First-principles data

r2SCAN+rVV10 run on hydroxylated (001) surface of anatase TiO2 with 4.7 terminal OH groups per nm², surface Ti atom (bonded to 4 O, and to N of the adsorbate; 1.5 Å below the adsorbate-free surface's top heavy atom) beside the adsorbed product of the step OH* + aniline → NHPh* + H2O, adsorbed at a surface density of 0.78 × 10¹⁴ per cm² (remark: the real surface's full reconstruction is left out; the product may have lower forms) finished: min. Ti-O bond distance = 1.79 Å, maximum Ti–O bond length = 2.08 Å, Ti–N bond length to the adsorbate = 1.90 Å
r2SCAN+rVV10 run on TiN(111), with a full layer of O in the places of the next N, and H on one O in three, surface Ti atom (bonded to 2 O and 3 N, and to N of the adsorbate; 1.1 Å below the adsorbate-free surface's top heavy atom; one of 2 alike) beside intact adsorbed NO, coverage 1.08 per nm² (remark: an idealized termination; a bond of the surface opens) finished: min. Ti-O bond distance = 1.98 Å, maximum Ti–O bond length = 2.00 Å, min. Ti-N bond distance = 2.09 Å, maximum Ti–N bond length = 2.21 Å, Ti–N bond length to the adsorbate = 2.00 Å